First-principles data

## Rh3PtAl4 (P4/mmm)
r²SCAN results
a-axis lattice constant: 2.937 angstrom
lattice parameter c: 12.54 angstrom
mass per unit volume: 9.385 g/cm³
mean nearest-neighbour (NN) spacing: 2.591 angstrom
shortest interatomic distance d_min: 2.578 angstrom

## Zn₄CuAg₃ (R-3m)
optPBE-vdW results
average volume per atom: 16 Å³/atom

## PbCdSe₂ (P6₃mc), (10-10) facet, 7.3 Å thick film
PBEsol results
ionization energy: 5.3 eV

## Hf₄FeZn (P4/mmm)
GAM results
remark: doubtful: a missing or small moment may come from starting with too little spin, or none
density of states within about 0.4 eV of the Fermi energy: 0.887 states/eV per atom